The (01-1) surface of La8PtTa6MoO32 [P1] was studied in r2SCAN meta-GGA (remark: may be polar), where its specific surface energy equals 1.2 J m⁻².

Within r2SCAN meta-GGA, the (110) surface plane of Zn4O(SeO4)3 [#219] is found to have a specific surface energy of 0.4 J m⁻².

The (107) surface plane of MgInSnAs3 [#44] was studied in r2SCAN+rVV10 (remark: may be polar), where its specific surface energy equals 0.8 J m⁻².

Within r2SCAN meta-GGA, the (100) surface plane of Ir3CuBe4 [#229] is found to have a specific surface energy of 2.6 J m⁻².

Within r2SCAN meta-GGA, the (213) surface of IrPt3Si2 [I-42d] is found to have a specific surface energy of 2.1 J m⁻².

Within r2SCAN meta-GGA, the (0001) surface plane of Pd2Bi3 [#194] is found to have a specific surface energy of 0.5 J m⁻².

Within r2SCAN meta-GGA, the (01-15) surface plane of PbMgO3 [#148] is found to have a specific surface energy of 1.1 J m⁻².

The (1-10) surface plane of LiHgZnInSe2S2 [#1] was studied in r2SCAN+rVV10, where its specific surface energy equals 0.6 J m⁻².

Within r2SCAN meta-GGA, the (10-10) surface plane of Y3PdCu [#146] is found to have a specific surface energy of 1.1 J m⁻².

The (111) surface plane of Ca4AlTaO8 [#14] was studied in r2SCAN meta-GGA, where its specific surface energy equals 1.1 J m⁻².

The (310) surface of Os4PbSb12 [Im-3] was studied in r2SCAN meta-GGA, where its specific surface energy equals 0.9 J m⁻².

The (001) surface plane of CsIn2GaSb2Te2 [#119] was studied in r2SCAN+rVV10, where its specific surface energy equals 0.3 J m⁻².

Within DFT (PBEsol), the (110) surface of Hf2AlGe [Amm2] is found to have a specific surface energy of 1.8 J m⁻².

The (10-1) surface of Ta12MoO33 [C2] was studied in r2SCAN meta-GGA, where its specific surface energy equals 1.0 J m⁻².

The (001) surface of DyOF [P4/nmm] was studied in r2SCAN meta-GGA, where its specific surface energy equals 1.1 J m⁻².

Within r2SCAN meta-GGA, the (110) surface plane of ordered BeSe0.75S0.25 [#215] is found to have a specific surface energy of 0.6 J m⁻².

Within r2SCAN meta-GGA, the (011) surface plane of K14Pb17O24 [#1] is found to have a specific surface energy of 0.4 J m⁻².

Within r2SCAN meta-GGA, the (211) surface plane of Pt8Cu [#139] is found to have a specific surface energy of 1.9 J m⁻².

Within r2SCAN meta-GGA, the (101) surface of CuIn17Sb6S36 [Pm] (remark: may be polar) is found to have a specific surface energy of 0.2 J m⁻².

Within r2SCAN+rVV10, the (110) surface of Cd14SnTe16 [I-42m] (remark: may be polar) is found to have a specific surface energy of 0.4 J m⁻².

The (21-34) surface plane of NaSbTe2 [#166] was studied in r2SCAN+rVV10, where its specific surface energy equals 0.4 J m⁻².

The (10-1) surface plane of RuOsTe4 [#14] was studied in r2SCAN+rVV10, where its specific surface energy equals 1.5 J m⁻².

The (001) surface of Zr3As [P4/nmm] was studied in r2SCAN meta-GGA, where its specific surface energy equals 0.6 J m⁻².

Within r2SCAN meta-GGA, the (013) surface plane of Ni3Ir13 [#38] is found to have a specific surface energy of 2.5 J m⁻².

Within r2SCAN meta-GGA, the (001) surface plane of Sr2NiO4 [#139] is found to have a specific surface energy of 0.6 J m⁻².

The (101) surface of LiGdHg16Be2Se20 [P1] was studied in r2SCAN+rVV10 (remark: perhaps lowered by a distortion), where its specific surface energy equals 0.4 J m⁻².

Within r2SCAN meta-GGA, the (112) surface plane of TiB2 [#141] is found to have a specific surface energy of 3.2 J m⁻².

Within r2SCAN meta-GGA, the (210) surface of LiAgZn4Al2O8 [Pm] is found to have a specific surface energy of 1.0 J m⁻².

Within r2SCAN+rVV10, the (10-1) surface plane of Tl3ScIn2Se6 [#12] is found to have a specific surface energy of 0.4 J m⁻².

The (11-20) surface plane of Ir4SiTe7 [#146] was studied in r2SCAN meta-GGA, where its specific surface energy equals 0.7 J m⁻².

Within r2SCAN meta-GGA, the (01-12) surface plane of Cd3SiO5 [#160] is found to have a specific surface energy of 0.9 J m⁻².

Within r2SCAN meta-GGA, the (230) surface plane of Na3VO4 [#31] is found to have a specific surface energy of 0.4 J m⁻².